DFT results

Task: estimate the DFT (r2SCAN) result for YPdRuO5 (#11).
Answer: total magnetic moment per atom 0.00 μ_B/atom

Task: estimate the r²SCAN+U result for NiTeO3 (#148).
Answer: total magnetic moment per atom 0.00 μ_B/atom

Task: estimate the DFT (r2SCAN) result for La4YTi4N10 (Cm).
Answer: total magnetic moment per atom 0.00 μ_B/atom

Task: estimate the r²SCAN+rVV10 result for Cu2Hg2SnSe5 (#20).
Answer: total magnetic moment per atom 0.00 μ_B/atom

Task: estimate the r²SCAN+U result for NbV2O6 (Cc).
Answer: total magnetic moment per atom 0.33 μ_B/atom

Q: What does DFT (r2SCAN) give for TiCu3Au2 (#194) (remark: the magnetic order is undecided)?
A: The total magnetic moment per atom is 0.12 μ_B/atom.

Q: What does DFT (r2SCAN) give for Ga2TaO5 (#58)?
A: The total magnetic moment per atom is 0.00 μ_B/atom.

Task: estimate the r²SCAN+U result for Fe3OsO7 (#2).
Answer: total magnetic moment per atom 0.18 μ_B/atom